First-principles data

## clean Si(001)-2×1, band of the Ge-H stretch of GeH bonded to three Si (one mode per cell) at the reacting site after the step NH3(g) → NH2* + H* (at neighbouring atoms of two dimers in one row (bare Ge and bare Ge)), 2.4 nm² cell
DFT (PBEsol) results
remark: the product may have lower forms
harmonic frequency ω: 2039 cm^-1

## α-cristobalite SiO2(101) surface with 4.9 single silanol groups per nm², band of the Si-O stretch of OH bonded to Si (mixed with the bend of OH bonded to Si; motion of the slab's own bonds; the lower in wavenumber of 2 such; 2 modes per cell) at the reacting site after the step Ru(chd)(CO)3 → Ru(chd)(CO)2* + CO (chd = 1,3-cyclohexadiene), cell area 1.6 nm²
r2SCAN+rVV10 results
remark: such values missed their lab check in r2SCAN+rVV10; the product may have lower forms
harmonic freq. (intensity-weighted avg.): 924 cm^-1
ω_harm (D in place of H): 820 cm^-1

## β-Si3N4(0001) covered with OH (6.0 nm⁻²) and NH (6.0 nm⁻²), band of the N-H stretch of hydrogen-bonded NH bonded to two Si (one mode per cell) at the reacting site after the step O-H* + Hf(NMe2)4 → O-Hf(NMe2)3* + HNMe2, cell area 1.5 nm²
r2SCAN+rVV10 results
remark: such values missed their lab check in r2SCAN+rVV10; the product may have lower forms
harmonic frequency ω: 3528 cm^-1
ω_harm (D in place of H): 2577 cm^-1

## zinc-blende GaP [F-43m], N on P's site next to interstitial H, charge -1, C2v symmetry, local vibrational mode: the 3rd highest of 6, a bend or wag of H across its bonds to Ga and Ga
r2SCAN meta-GGA results
remark: the cell may be too small
harmonic frequency ω: 788 cm^-1
vibrational wavenumber in the harmonic approximation using a cell with 64 sites and a single k point: 806 cm^-1